Simulation summary

crystal, space group, system, functional, remark, result
bilayer of MoSSe (Se-Mo-S from the bottom) on MoSSe (S-Mo-Se from the bottom) midway between AbA BcB and AbA CaC stacking, -, "sites lettered from the bottom, anions in capitals, in an applied vertical field D/ε0, positive upward, atoms held fixed", rev-vdW-DF2, not checked against measurements, energy relative to AbA BcB stacking at 2 V/nm 14.73 meV per unit cell
Mo(110) (clean surface), -, "surface Mo atom (bonded to 10 Mo, and to 2 C of the adsorbate; 0.1 Å above the adsorbate-free surface's top heavy atom) beside intact adsorbed aniline, coverage 0.89 per nm²", r2SCAN on r2SCAN+rVV10 geometries, -, "Q_Bader of Mo (ground state) 0.27 e; Bader atomic charge q(Mo) in the core-hole final state, hole charge counted -0.18 e"
SiO2/Si(001) structure after nitridation, -, "O atom (bonded to 2 Si at 1.62 to 1.66 Å with an angle of 144°; 3.2 Å from the defect's centre; 1.7 Å into the amorphous SiO2 from the interface) at a Si dangling bond (backed by three Si, a model of the Pb1 centre) (charge -1; 0.3 Å into the Si from the interface) in a stack", r2SCAN ΔSCF on HSE06 geometries, atoms' shifts narrowly missed their lab check; one small model of the interface, "EB(O 1s, with defect) − EB(O 1s, same atom without defect) -0.81 eV"
NiAs-type SnIr, -, -, r2SCAN + Boltzmann transport, this method missed its lab check, "ρph along the a axis at 373 K 9.98 μΩ-cm; ρph along the c axis at 373 K 21.9 μΩ-cm; ρph,avg at 373 K (average over directions) 12.2 μΩ-cm"
gas-phase dissociative electron attachment e⁻ + MoO2Cl2(NMe3) → MoO2Cl2⁻ + NMe3, -, -, B2GP-PLYP-D3(BJ)//ωB97X-D3(BJ), not checked against measurements, thermodynamic energy threshold E_thr at 0 K -1.37 eV
3-layer stack of WSi2N4 in AbBcBbA CaAbAaC AcCbCcA stacking, -, "sites lettered from the bottom, anions in capitals", rev-vdW-DF2, not checked against measurements, "electrostatic potential offset of layer 2 relative to layer 1 (averaged over each layer's atoms, layers labelled from the bottom) -130.8 mV; electrostatic potential offset of layer 3 relative to layer 2 (averaged over each layer's atoms, layers labelled from the bottom) -4.1 mV"
two-atom system of uncharged Sr and Tc in free space, -, lowest electronic state found, scalar-relativistic r2SCAN, -, energy separation of the two lowest-lying electronic configurations found at an internuclear distance of 0.35 Å 0.68 eV; energy separation of the two lowest-lying electronic configurations found at an internuclear distance of 1 Å 0.73 eV; energy separation of the two lowest-lying electronic configurations found at an internuclear distance of 1.1 Å 0.85 eV; energy separation of the two lowest-lying electronic configurations found at an internuclear distance of 1.2 Å 0.60 eV; energy separation of the two lowest-lying electronic configurations found at an internuclear distance of 1.3 Å 0.19 eV; energy separation of the two lowest-lying electronic configurations found at an internuclear distance of 1.4 Å 0.73 eV
"loss of one Cl atom from adsorbed RhCl(PF3)2 to the Rh(111) surface, leaving Rh(PF3)2* and Cl*, at a hydrogen precoverage of 5.1 atoms per nm²", -, 1.57 nm² cell, harmonic transition-state theory on rev-vdW-DF2, "this method missed its lab check on clean surfaces' barriers; may be too fast, as any rise to the separated fragments isn't counted", "log10 of the reactive uptake coefficient at 300 °C, excluding site blocking by the layer 0.0"
"N–O bond cleavage in adsorbed NO, leaving N* and O*, on RhAl(110) with mixed Al/Rh termination", -, -, harmonic transition-state theory on rev-vdW-DF2, this method missed its lab check on barriers, "log10(kf/s⁻¹) at 200 °C 7.8; log10(kf/s⁻¹) at 300 °C 8.5; log10(kf/s⁻¹) at 400 °C 9.1; common logarithm of the rate constant of the back reaction in s⁻¹ per site, at 300 °C and unit coverages -9.9"
gas-phase reaction ZnH(NMe2) → Zn + HNMe2, -, -, ωB97M(2)//PBE0-D3(BJ), not checked against measurements, "ΔH‡ (298 K), one step 253.9 kJ/mol"
B4 ZnO, -, "(Mg_Zn + v_Zn) complex, charge 0, spin 1, about C1 symmetry, nucleus: Zn with 4 O at 1.94 to 2.01 Å, 2.01 Å from the atom with the most spin", DD-PBE0 on HSE06 geometries, the isotropic part lacks core polarization, ⁶⁷Zn isotropic hyperfine interaction A_iso -9.56 MHz; axial hyperfine parameter b(⁶⁷Zn) (where A∥ = a + 2b) -0.94 MHz
pristine RuAl (110) facet, -, "surface Ru atom (bonded to 6 Al and 4 Ru, and to F of the adsorbate; level with the adsorbate-free surface's top heavy atom; one of 2 alike) beside reacted MoF6 (split into F5Mo (on Al and Ru) and F (on Al and Ru)), coverage 1.00 per nm²", r2SCAN+rVV10, other products may be lower, distance from Ru to its nearest bonded Al neighbour 2.49 Å; maximum Ru–Al bond length 2.80 Å; shortest Ru–Ru bond length 2.79 Å; maximum Ru–Ru bond length 3.09 Å; Ru–F bond length to the adsorbate 2.41 Å
beta-Ga2O3, "C2/m, No. 12", "O_i, charge +1, spin 1/2, about C1 symmetry, nucleus: Ga with 4 O at 1.79 to 2.05 Å, 2.39 Å from the atom with the most spin", PBEsol on HSE06 geometries, -, ⁶⁹Ga quadrupolar coupling constant CQ 72.7 MHz; net unpaired spin inside the atomic Voronoi polyhedron -0.001 electrons
Ge, Fd-3m, "ordered alloy with Pb on 1 of 16 Ge sites, neutral Ge15Pb cell of symmetry F-43m, in tension along [111], other stresses relaxed", DFT-PBEsol, -, true stress in tension at 15% strain 11.1 GPa; true stress in tension at 16.2% strain 11.2 GPa; true stress in tension at 17.5% strain 11.1 GPa; true stress in tension at 20% strain 11.0 GPa; true stress in tension at 22.5% strain 10.2 GPa
gaseous CH2FCH2F, -, "name: 1,2-difluoroethane", PBE0-D3(BJ)//ωB97X-D3(BJ), not checked against measurements; the ion is at best metastable, anion VDE (anion is a weakly bound complex of fragments) 3.62 eV
bare NiAl(110), -, "surface Al atom (bonded to 6 Ni and 4 Al, and to C of the adsorbate; level with the adsorbate-free surface's top heavy atom; one of 2 alike) beside reacted CF2 (split into CF (on Al and Ni) and F (on Al)), coverage 1.08 per nm²", PBEsol ΔSCF on r2SCAN+rVV10 geometries, "its lab check passed, but had no case like this; its calibration, in a metal, may not carry over; other products may be lower", "EB(Al 2p3/2) (EF = 0, calibrated to one experimental line) 72.54 eV"
decomposition of SiH2I2* into SiH2I* and I* over Si/Ti-terminated TiSi2(131) in the C54 phase (lattice constants ordered a < b < c), -, -, harmonic transition-state theory on optB88-vdW//rev-vdW-DF2, the same calculation in rev-vdW-DF2 missed its lab check on barriers; an adsorbate has partly split; it probably has a faster way to split, log10(kf/s⁻¹) at 200 °C 11.4; log10(kf/s⁻¹) at 300 °C 11.6; log10(kf/s⁻¹) at 400 °C 11.7
bare W(110) slab, -, "bis(cyclopentadienyl)dimethylhafnium adsorbed on a full inhibitor layer of 3-hexyne (bound by hexyne → C6H9* + ½ H2; 3.4 per nm²), 1.48 nm² cell, gas at 10 Pa", transition-state theory on optB88-vdW//r2SCAN+rVV10, not checked against measurements; with estimated vibrations, "log₁₀ of the equilibrium fractional surface coverage of the undissociated molecule at 250 °C, reactions excluded -7.5"
third transition state in the aqueous oxidation of the Si-Si bond of Si(SiH3)3-SiH3 (a cluster model of silicon) by HO2⁻, -, "3 further explicit waters, etchant at 1 mol/L, multistep oxidation; at this point: Si-O forms, O-O breaks and H transfer", B3LYP-D4/C-PCM, -, Si–Si_LG distance (LG: leaving group) 3.225 Å; absolute value of the imaginary frequency 51 1/cm; length of the partially formed Si-O bond 3.018 Å; forming bond–leaving group bond angle 32 degrees
Al-doped HfO2/SiO2 on Si(001), -, model's only Hf atom bonded to eight O in the amorphous HfO2 in a stack, PBEsol on HSE06 geometries, atoms' shifts narrowly missed their lab check; one small model of the interface; the frozen core made Hf's shifts 21% too large in test molecules, initial-state Hf 4f core-level shift relative to the mean line inside amorphous HfO2 0.25 eV
MnP-type PdSi, -, "averaged over orientations, single crystal with fully diffuse surfaces", r2SCAN+SOC + a Boltzmann size-effect model, not checked against measurements; its bulk resistivity comes from a calculation that missed its lab check, electrical resistivity at T = 295 K for a square cross-section interconnect line with 5 nm width 44.1 μΩ-cm; electrical resistivity at T = 295 K for a square cross-section interconnect line with 10 nm width 29.5 μΩ-cm; electrical resistivity at T = 295 K for a square cross-section interconnect line with 20 nm width 22.1 μΩ-cm; electrical resistivity at T = 295 K for a square cross-section interconnect line with 50 nm width 17.9 μΩ-cm
"amorphous Si2N2O slab bearing NH2 (1.7 nm⁻²), OH (3.4 nm⁻²) and NH (3.4 nm⁻²)", -, "reaction N-H* + SiH3Cl → N-SiH3* + HCl, 1.18 nm² cell, gas at 10 Pa", transition-state theory on rev-vdW-DF2//r2SCAN+rVV10, this method missed its lab check on sticking probabilities; its edge-sharing tetrahedra may be unusually reactive; one patch of a glass that a learned potential made; the saddle may be that of another motion; the slab has a lower form, decadic logarithm of the rate coefficient in s⁻¹ for reaction out of the adsorbed state at 250 °C 5.2
"layered hexagonal (held flat) AlN with Sc on 41.7% of the cation sites, with the dopants filling adjacent basal planes in turn", -, "stress-free, Al28Sc20N48 cell", DFT (r2SCAN), the same calculation in HSE06 missed its lab check, calculated band gap (counting any defect levels) 2.33 eV
BiRe2O6 (bismuth rhenium oxide), "C2/c, No. 15", "r2SCAN structure, axes b < c < a", r2SCAN+SOC + Boltzmann transport with a constant mean free path, not checked against measurements, transverse orbital magnetoresistance Δρ/ρ at Bλ = 100 T nm (averaged over three axes) 1.1 %; transverse orbital magnetoresistance Δρ/ρ at Bλ = 1000 T nm (averaged over three axes) 47 %; ordinary (orbital) longitudinal magnetoresistance averaged over three axes at a field–mean-free-path product of 100 T nm 0.48 %; ordinary (orbital) longitudinal magnetoresistance averaged over three axes at a field–mean-free-path product of 1000 T nm 15 %
gas-phase decomposition of the Te(SiH3)Cl⁻ anion to SiH3⁻ and neutral TeCl, -, -, ωB97M-V//ωB97X-D3(BJ), not checked against measurements, energy change on dissociation at 0 K 2.97 eV
alpha-Al2O3, "R-3c, No. 167", "Be hopping between interstitial positions, path: the lowest for long-range travel, charge +2", hybrid DFT (HSE06), not checked against measurements, "lowest eigenvalue of the saddle-point elastic dipole tensor relative to the orientation-averaged ground state (positive for lattice expansion) -5.7 eV; middle eigenvalue of ΔP = P_saddle − ⟨P_ground state⟩, with ⟨ ⟩ the average over orientations (positive for lattice expansion) 7.9 eV; max. principal value of the migration dipole tensor, transition state minus orientational average of the ground state (> 0 for expansion) 19.4 eV"
clean Cu(111) compared with amorphous SiO2 with an OH density of 4.1 nm⁻², -, "initial uptake of HfCl4 after the inhibitor trichloro(propyl)silane (100 Pa; a full layer wherever it stays), precursor at 10 Pa", transition-state theory on optB88-vdW//r2SCAN+rVV10 (no better than guessing on published processes), "r2SCAN+rVV10 missed its lab check on sticking probabilities; first steps on ideal surfaces, not a film's selectivity; one patch of a glass that a learned potential made; the limits are for a further step that takes 1 s or no time; the slab has a lower form; this approach missed its lab check on selectivity", "lower limit of log_10[R_uptake(Cu(111))/R_uptake(SiO2)] at 150 °C -8.1; lower limit of log_10[R_uptake(Cu(111))/R_uptake(SiO2)] at 250 °C -9.6; lower limit of log_10[R_uptake(Cu(111))/R_uptake(SiO2)] at 350 °C -10.5; upper limit of the common logarithm of the uptake rate on Cu(111) divided by that on SiO2, 150 °C 0.0; upper limit of the common logarithm of the uptake rate on Cu(111) divided by that on SiO2, 250 °C 0.0; upper limit of the common logarithm of the uptake rate on Cu(111) divided by that on SiO2, 350 °C 0.0"
monoclinic ZrO2, "P21/c, No. 14", "(H_i + H_i) complex, charge -1, spin 1/2, about C1 symmetry, nucleus: Zr with 7 O at 2.05 to 2.28 Å, 5.72 Å from the atom with the most spin", r2SCAN on HSE06 geometries, "hardly checked against measurements for such a metal; this charge is never the stable one; much of the isotropic part may be the PAW potential's error; the isotropic part is numerically unsure by about 3 MHz; the orbital term is left out, and may be large; the isotropic part lacks core polarization; in a test radical the isotropic part was over 25% off the all-electron value", ⁹¹Zr isotropic hyperfine coupling constant -5.13 MHz
amorphous indium gallium zinc oxide with an atomic ratio of In:Ga:Zn = 3:1:1, -, "Ga atom (bonded to 4 O; 3.49 Å from the defect) at interstitial H (charge -1; as a hydroxyl; nearest metals Ga at 2.5 Å, In at 2.7 Å, In at 3.0 Å, In at 3.0 Å and In at 3.3 Å)", DFT (r2SCAN), "such values missed their lab check; a learned potential made the glass; it may ionize in a larger cell; metals trap two of the electrons, and in HSE06 such forms are almost never as stable as charge +1; includes a lasting rearrangement of the glass", NQCC C_Q for Ga-71 12.6 MHz; asymmetry parameter of the nuclear quadrupole interaction 0.81
non-crystalline Ta2O5 with 4.7 surface OH groups per square nanometer, -, "reaction O-H* + Ru(tmm)(CO)3 → O-Ru(CO)3(tmm·H)* (Ru(tmm)(CO)3 = tricarbonyl(trimethylenemethane)ruthenium) at a full inhibitor layer of bis(dimethylamino)dimethylsilane (bound by SiMe2(NMe2)2 + H* → SiC4H12N* + C2H7N; 3.1 per nm²), 1.27 nm² cell", HSE06-D3(BJ)//r2SCAN+rVV10, "not checked against measurements; from a constrained structure, not a true saddle; one patch of a glass that a learned potential made; the slab has a lower form; the true top may be higher", "transition-state energy relative to the separated reactants 2.32 eV; transition-state energy relative to the adsorbed state 2.77 eV; shift of the transition-state energy by the inhibitor, inhibited less uninhibited surface, each at its best site 2.19 eV"
elementary step C6H6* + O* → cyclo-CCHCHCHCHCH* + OH* over Ru(0001), -, -, RPBE//rev-vdW-DF2, not checked against measurements, "energy change of the surface reaction, each species adsorbed on its own 1.01 eV"
Σ73 (1 1 12)[1-10] symmetric tilt grain boundary in bcc Ta, -, -, DFT (r2SCAN), not checked against measurements, work of separation 4.64 J m-2